BiIn₃Ni₂ (Fmm2) by PBEsol => lowest zone-center optical phonon frequency (negative if imaginary) 84.00 cm-1
C₁₀H₈Cl₂CuI₂N₂ (P1̄), +0.5% axial strain in the [100] direction by HSEsol => largest single-site spin moment (m_max) 0.659 Bohr magnetons
Lu₂C₂N₄O (C2/c), (001) in-plane biaxial strain of -0.5% by PBEsol => calculated direct gap E_g,dir 3.673 eV
Ag₃Ti₃Hf₃Hg₂Mg (Cmm2), +0.5% axial strain in the [010] direction by HSE06 => calculated band gap 0.0 eV
Al₂MgSiO₆ (P3̄m1) by HSE06+BSE => optical reflectance for 589 nm light 7.603 %, n(589 nm) 1.761
GaAu₂Mg (Fm3̄m) by PBEsol => polycrystalline Poisson's ratio ν (Hill average) 0.434
CdCu₂Sr₂O₂Se₂ (I4/mmm) by PBEsol => heat of formation -1.3 eV atom⁻¹
Al₃Fe₄Mn (P4/mmm), -1% axial strain in the [001] direction by PBEsol => largest single-site spin moment (m_max) 1.771 Bohr magnetons, uniaxial stress (tension positive) -2.090 GPa
Ni₅Fe (Cmmm) by r2SCAN => net magnetization 1.1 μB per atom
Ag3InGa2Se6 (C2/m) by r2SCAN => mean atomic volume 21 Å³ per atom
Al₂Hg₂FeMn₃ (Fmmm) by PBEsol => lowest zone-center optical phonon frequency (negative if imaginary) 69.40 cm-1
Ca₂H₃Br (P3̄m1), uniaxial strain ∥ [0001]: +1.6%, transverse dimensions constant by PBEsol => E_strain 0.982 meV per atom, uniaxial stress (tension positive) 1.347 GPa
V₂TaHfC₄ (C2/m) by BEEF-vdW (remark: doubtful: the average over energy may be far from the value at the Fermi level itself, and can even change the other way) => DOS near E_F (about ±0.2 eV) 0.452 states/eV per atom
AgKO₂ (Pmmm) by HSE12 => electron effective mass 0.73 m_e
AuCuK₂F₆ (I4/mmm) by PET-MAD-S 1.6 (machine-learned potential) => mean atomic volume 15 Å³ per atom
Cd3Zn2Te5 (Cm), +0.8% biaxial strain in the (100) plane by r2SCAN => largest Zn–ligand distance in the first coordination shell 2.698 angstrom, ε_⊥ (normal to the (100) plane) -0.699 %